Calculated properties

| Crystal | Space group | System | Method | Ionization potential (IP) [eV] |
|---|---|---|---|---|
| MgO3Zn2 (11-20) | P-3m1 | 9.0 Å film | TM | 5.0 |
| Cu2ZrS3 | - | sheet | HSE12 | 6.2 |